DFT results

When a Mn<sub>Ge</sub> center in rutile germania (P4<sub>2</sub>/mnm) (charge -1, spin 2, about D2h symmetry, nucleus: Ge with 6 O at 1.87 to 1.93 Å, 3.41 Å from the atom with the most spin, mean of 4 alike) is calculated with r²SCAN on HSE06 geometries, the quadrupole coupling eQVzz/h of ⁷³Ge is 12.6 MHz and the net spin on the atom (in its Voronoi cell) is 0.003 electrons.